Simulation summary

At the r²SCAN level, ScAuPb (space group F-43m) shows a calculated lowest direct bandgap of 0.31 eV and a calculated SOC-corrected band gap of 0.00 eV. At the HSE level, Na2CuPdF8 (space group Cmmm) shows a calculated lowest direct bandgap of 3.75 eV.